Simulation summary

## Zr3O2 in R-3c, No. 167
r2SCAN, from the Fermi surface results
average plasma frequency: 1.63 eV

## InAu3Ag3 in Imm2, No. 44
r2SCAN, from the Fermi surface results
average plasma frequency: 7.36 eV

## ordered Sr0.5Ca0.5Ga2 in P6/mmm, No. 191
r2SCAN, from the Fermi surface results
average plasma frequency: 3.97 eV

## ordered Zr0.5Ti0.5 in Amm2, No. 38
r2SCAN, from the Fermi surface results
average plasma frequency: 2.31 eV